Within HSE06, tetragonal LaRhAs (I4₁md, no. 109) is found to have a DOS near E_F (about ±0.2 eV) of 0.407 states/eV per atom. Within HSE06+D3(BJ), rhombohedral TiMoS₄ (R3m, no. 160) is found to have a DOS near E_F (about ±0.2 eV) of 0.153 states/eV per atom. Within HSE06, hexagonal ScZr₂Ge₆ (P6/mmm, no. 191) is found to have a DOS near E_F (about ±0.2 eV) of 0.468 states/eV per atom. tetragonal NiBiIn₄ (P4/mmm, no. 123) was studied in PBEsol, where its DOS near E_F (about ±0.2 eV) equals 0.419 states/eV per atom, its G_VRH equals 14.15 GPa, its VRH Young's modulus equals 39.32 GPa, its elastic modulus C11 equals 90.22 GPa, its elastic modulus C12 equals 37.46 GPa and its elastic modulus C13 equals 43.27 GPa. Within PBEsol+SOC, tetragonal Pt₂CuAl (I4/mmm, no. 139) is found to have a DOS near E_F (about ±0.2 eV) of 0.241 states/eV per atom. tetragonal ZrTiAs (I4/mmm, no. 139) was studied in rMS-RPBEl, where its DOS near E_F (about ±0.2 eV) equals 0.517 states/eV per atom. tetragonal TaCdAg (P4/nmm, no. 129) was studied in HSE12, where its DOS near E_F (about ±0.2 eV) equals 0.465 states/eV per atom. Within HSE06, orthorhombic HfSi (Pnma, no. 62) (on the lattice of TiSi) is found to have a DOS near E_F (about ±0.2 eV) of 0.119 states/eV per atom. Within HSE12s, tetragonal Zr₂Au₃ (P4/nmm, no. 129) is found to have a DOS near E_F (about ±0.2 eV) of 0.340 states/eV per atom. cubic HfAuCd₂ (F-43m, no. 216) was studied in r²SCAN, where its DOS near E_F (about ±0.2 eV) equals 0.367 states/eV per atom and its ⟨v_F⟩ equals 6.697 10⁵ m/s. Within r2SCAN+D3(BJ)-ATM, 1T-TiTe₂ (P-3m1, no. 164) (+4.5% shear strain between [1-100] and [11-20]) is found to have a DOS near E_F (about ±0.2 eV) of 0.427 states/eV per atom, a ⟨v_F⟩ of 3.937 10⁵ m/s, an energy difference ΔE with respect to the unstrained lattice of 5.211 meV/atom and a shearing stress of 1.405 GPa. orthorhombic Sc₃As₂S (Immm, no. 71) was studied in LDA (VWN) (remark: doubtful: the average over energy may be far from the value at the Fermi level itself, and can even change the other way), where its DOS near E_F (about ±0.2 eV) equals 0.314 states/eV per atom. Within r²SCAN, trigonal Cr₇Al₂ (P-3m1, no. 164) is found to have a DOS near E_F (about ±0.2 eV) of 0.700 states/eV per atom, a G_VRH of 108.4 GPa, a VRH Young's modulus of 280.3 GPa, an elastic modulus C11 of 379.6 GPa, an elastic modulus C12 of 175.3 GPa and an elastic modulus C13 of 123.6 GPa. orthorhombic La₂Pt₂Zn (Immm, no. 71) was studied in HSE06, where its DOS near E_F (about ±0.2 eV) equals 0.440 states/eV per atom, its G_VRH equals 33.96 GPa, its VRH Young's modulus equals 91.09 GPa, its Poisson's ratio from the Hill-averaged bulk and shear moduli equals 0.341, its longitudinal wave velocity of the polycrystalline aggregate equals 3.635 km/s and its S-wave velocity of the polycrystalline material equals 1.785 km/s. Pt5GaP (P4/mmm) (-4.5% uniaxial strain along [110], other dimensions held) was studied in rev-vdW-DF2, where its DOS near E_F (about ±0.2 eV) equals 0.195 states/eV per atom, its energy difference ΔE with respect to the unstrained lattice equals 44.97 meV/atom and its axial stress under uniaxial loading (tensile positive) equals -22.59 GPa. monoclinic TaW₂Ti (C2/m, no. 12) was studied in HISS, where its DOS near E_F (about ±0.2 eV) equals 0.696 states/eV per atom and its ⟨v_F⟩ equals 5.584 10⁵ m/s. Within r²SCAN, cubic Ti₂MoPt (Fm-3m, no. 225) (on the lattice of Hf2MoPt) is found to have a DOS near E_F (about ±0.2 eV) of 0.437 states/eV per atom and a ⟨v_F⟩ of 2.851 10⁵ m/s. tetragonal V₃Ta₅ (P4/mmm, no. 123) was studied in r²SCAN, where its DOS near E_F (about ±0.2 eV) equals 1.555 states/eV per atom. La2GaTe (Cmcm) was studied in PBEsol, where its DOS near E_F (about ±0.2 eV) equals 0.804 states/eV per atom, its G_VRH equals 28.10 GPa, its VRH Young's modulus equals 72.23 GPa, its Poisson's ratio from the Hill-averaged bulk and shear moduli equals 0.285, its longitudinal wave velocity of the polycrystalline aggregate equals 3.780 km/s and its S-wave velocity of the polycrystalline material equals 2.072 km/s. orthorhombic Co₄CuAgAl₂ (Cmmm, no. 65) (+3% biaxial strain in the (001) plane) was studied in mBEEF, where its DOS near E_F (about ±0.2 eV) equals 0.389 states/eV per atom, its degree of spin polarisation around E_F equals -10.11 % and its largest local spin magnetic moment μ_spin equals 1.598 μB. Within optB88-vdW, NbPd2 (Immm) is found to have a DOS near E_F (about ±0.2 eV) of 0.644 states/eV per atom and a ⟨v_F⟩ of 5.268 10⁵ m/s. Within HSE06, tetragonal VNi₂Ag (P4/mmm, no. 123) is found to have a DOS near E_F (about ±0.2 eV) of 0.589 states/eV per atom and a ⟨v_F⟩ of 4.953 10⁵ m/s. hexagonal ZrPtGe (P6₃mc, no. 186) was studied in r²SCAN, where its DOS near E_F (about ±0.2 eV) equals 0.236 states/eV per atom, its (ρλ)_avg over directions equals 54.02 10⁻¹⁶ Ω m², its resistivity–mean free path product in the basal plane equals 53.60 10⁻¹⁶ Ω m² and its c-axis resistivity scaling figure of merit (ρ_0λ) equals 54.88 10⁻¹⁶ Ω m². hexagonal SrPdNi₄ (P-6m2, no. 187) was studied in PBEsol+SOC, where its DOS near E_F (about ±0.2 eV) equals 1.157 states/eV per atom, its largest local spin magnetic moment μ_spin equals 0.536 μB and its magnitude of the largest atomic orbital magnetic moment equals 0.068 μB.